Calculated properties

When Ga4N3As (#156) (+1.5% uniaxial strain parallel to [1-100]) is calculated with PET-MAD-S 1.6 (machine-learned potential), the lowest ω_opt(Γ) (< 0 if imaginary) is 66.24 cm⁻¹.

We ran r²SCAN+D3(BJ) on intermetallic AgCuIn4 (#123) and found that its computed bandgap energy is 0.00 eV.

We ran DFT-HSE06 on ScIn3AlN5 (R3m) and found that its E_f is -0.52 eV atom⁻¹.

We ran DFT-PBEsol on intermetallic Mg4GaSn (#123) and found that its elastic stiffness constant C33 is 76.81 GPa, its elastic stiffness constant C44 is 30.72 GPa, its isotropic Poisson ratio (VRH) is 0.243, its longitudinal wave speed c_L in a polycrystal is 4.917 km/s, its transverse wave speed c_T in a polycrystalline solid is 2.864 km/s and its elastic-constant Debye temperature T_D is 328.4 K.

We ran MACE-MPA-0 (machine-learned potential) on Sc2MgO4 (scandium magnesium oxide) (#160) and found that its bulk elastic modulus is 133 GPa.

We ran DFT-PBEsol on La4Ba2SO7 (#160) ((0001) in-plane biaxial strain of +4.5%, no out-of-plane cell relaxation) and found that its lowest ω_opt(Γ) (< 0 if imaginary) is 53.60 cm⁻¹.

When Sr2MgSe3 (strontium magnesium selenide) (#71) (in the unit cell of Ca2MgSe3) is calculated with LAK, the computed bandgap energy is 2.73 eV.

When KScTi2O6 (potassium scandium titanium oxide) (#44) (in the unit cell of KScHf2O6) is calculated with DD-r²SCANH, the computed E_g (direct) is 4.175 eV.

When BaSrGa2Si2 (barium strontium gallium silicide) (#99) is calculated with HISS, the computed bandgap energy is 0.00 eV.

When Ti3MoAl2C2 (titanium molybdenum aluminum carbide) (#156) is calculated with r²SCAN+D3(BJ)-ATM+SOC, the cell volume per atom is 13.5 A^3/atom.

When Zn5MgS4Se2 (#156) (under biaxial strain of -2% in the (0001) plane) is calculated with r²SCAN+D3(BJ)-ATM, the ε_∞ (isotropic average) is 5.400, the n_∞ (orientational average) is 2.324 and the optical birefringence (extraordinary minus ordinary) is 0.025.

When AlVO4 (aluminum vanadium oxide) (#216) (P = 4.5 GPa) is calculated with HSE12s, the computed E_g (direct) is 5.699 eV.